- surface reaction cyclo[CH2CH2CH2CH2CHCH](ads) → cyclo[CH2CH2CH2CHCHCH](ads) + H(ads) on tetragonal MoSi2(112) (Si termination): optB88-vdW//rev-vdW-DF2 (remark: not checked against measurements) reaction energy for separately adsorbed reactants and products -0.17 eV
- gas-phase reaction e + CHF3 → CF3 + H⁺ + 2e: CCSD(T)//ωB97X-D3(BJ) 0 K thermochemical limit for the reaction 18.14 eV
- gaseous GeH(OH), name: hydrido(hydroxo)germanium: CCSD(T)//ωB97X-D3(BJ) (remark: not checked against measurements) vertical IE 9.41 eV, adiabatic ionisation energy 9.10 eV, vertical first electron affinity 0.38 eV, adiabatic EA 0.54 eV, anion VDE 0.62 eV
- cubic ordered Si0.5Ge0.5 (F-43m, no. 216), primary Ge recoil, 17.2 eV transferred to an atom coordinated to 4 Si, single event, 144 atoms per cell, 0 K, initial momentum along [-0.08 -1 -0.75], 33° off the direction to a bonded atom, Ge lying 3.9 Å downrange at a lateral offset of 0.6 Å: r2SCAN molecular dynamics PKA displacement magnitude Δr(t = 60.37 fs) 2.53 Å, PKA displacement magnitude Δr(t = 91.18 fs) 2.82 Å, PKA displacement magnitude Δr(t = 134.94 fs) 2.88 Å, PKA displacement magnitude Δr(t = 199.42 fs) 2.60 Å, PKA displacement magnitude Δr(t = 296.75 fs) 0.94 Å, PKA displacement magnitude Δr(t = 444.75 fs) 1.57 Å
- the gas-phase reaction Sn(iBu)Cl3 → SnHCl3 + Me2C=CH2: ωB97M(2)//PBE0-D3(BJ) (remark: not checked against measurements) enthalpy of reaction at 298 K 120.8 kJ/mol
- bare W(110), reaction Hf(NO3)4 → HfN4O12* (with its ring open) at a full inhibitor layer of acetic acid (bound by AcOH → C2H3O2* + ½ H2; 7.4 per nm²), 1.48 nm² cell, gas at 10 Pa: transition-state theory on r2SCAN+rVV10 (remark: not checked against measurements; a higher saddle may lie on the way; an unconfirmed saddle; its electronic state is in doubt; other bonds change too; the inhibitors move aside, over an unknown barrier; with estimated vibrations) log10 of the reverse rate constant in s⁻¹ at 250 °C -3.6, log10 γ (γ = reaction probability per collision) at 250 °C 0.0
- tetragonal (P42/nmc) HfO2 with Er on 6.25% of the cation sites and compensating vacancies on 1.56% of the O sites, clamped to the polar phase's (111) plane at +2% biaxial strain, in its own lowest orientation, one quasi-random Hf30Er2O63 cell: r2SCAN (remark: the same calculation in r2SCAN+rVV10 missed its lab check; the tetragonal cell is distorted, and is tetragonal only on average) mean static relative permittivity at constant strain 28.6, clamped out-of-plane static dielectric constant, with the fourfold axis tilted about 55° from the normal 25.2, minimum principal value of the static relative permittivity tensor at fixed strain 19.4, ε_2^S (static, ε_1^S ≤ ε_2^S ≤ ε_3^S, principal values) 29.8, maximum principal value of the clamped static dielectric tensor (constant strain) 36.5
- B-Nb2O5, Mo interstitial (Mo_i): r2SCAN (remark: this charge state isn't settled) d_NN(Mo–O) at q = +3 1.99 Å, d_NN(Mo–O) at q = +2 1.94 Å